transition-state theory on optB88-vdW//r2SCAN+rVV10 gives the reaction O-H* + Hf(NEtMe)4 → O-Hf(NEtMe)3* + HNEtMe (Hf(NEtMe)4 = tetrakis(ethylmethylamido)hafnium) at a full inhibitor layer of butanethiol (bound by BuSH + OH* → C4H9S* + H2O; 3.3 per nm²), less one molecule per cell, on OH-terminated amorphous HfO$_2$ (6.7 OH nm⁻²) (1.19 nm² supercell, gas pressure 10 Pa) (remark: not checked against measurements; one patch of a glass that a learned potential made; with estimated vibrations) an activation energy of the reaction from the adsorbed state, from the local Arrhenius slope at 250 °C of 0.17 eV, a common logarithm of the forward reaction rate coefficient (per second, from the adsorbed state) at 250 °C of 9.3, a common logarithm of the rate coefficient for the reverse process (per second) at 250 °C of 6.6, an Arrhenius desorption energy E$_{des}$ of the gaseous product, T = 250 °C of 0.24 eV, a 250 °C desorption rate constant of the gaseous product, as log10(k/s⁻¹) of 12.6 and a log10 of the reactive sticking probability at 250 °C of 0.0.
PBE0-D3(BJ)//ωB97X-D3(BJ) gives the gas-phase ion-pair formation e⁻ + SiMe(vinyl) → Si(vinyl)⁺ + CH3⁻ + e⁻ (remark: not checked against measurements) a thermodynamic threshold energy at 0 K of 9.97 eV.
HSE06 predicts that a substitutional niobium impurity (NbSi) in c-Si (charge -1, spin 1, about Td symmetry, nucleus: Si with 3 Si at 2.34 Å and 1 Nb at 2.50 Å, 2.5 Å from the atom with the most spin, mean of 4 alike) has a net spin within the atom's Voronoi cell of 0.044 electrons, a s contribution to the site's PAW-sphere spin magnetisation of -0.007 electrons, a site-projected net spin of p character (PAW sphere) of -0.017 electrons and a d-orbital spin population in the atom's PAW sphere of 0.011 electrons.
HSE06 on r2SCAN geometries predicts that an O atom (bonded to 1 In and 3 Zn at 1.98 to 2.18 Å) in amorphous 4:2:3 indium-gallium-zinc oxide (quenched sample no. 1, free of defects) (remark: such values missed their lab check; a learned potential made the glass) has a nuclear quadrupole coupling constant C_Q of ¹⁷O of -3.45 MHz.